{"compound": "K₂Na₂Zn₂PbGe", "space_group": "Pmmn", "method": "r2SCAN+rVV10", "formation energy [eV/atom]": -0.2}
{"compound": "FeNiPt₂", "space_group": "P4/mmm", "method": "r2SCAN", "formation energy [eV/atom]": -0.3}